First-principles data

NaYF₄ (sodium yttrium fluoride) in P4/mmm by DFT-r2SCAN => volume 13 Å³ per atom
Ag4SrAs2 in R-3m by DFT (LDA) => volume 19 Å³ per atom